DFT results

* GeBi2Te4 (R-3m), sheet, 1 layer: LDA mh* (harmonic average over directions) 0.600 m₀
* Mg₃CdO₄ (P4̄3m, No. 215): LDA (remark: doubtful) mh* (harmonic average over directions) 1.427 m₀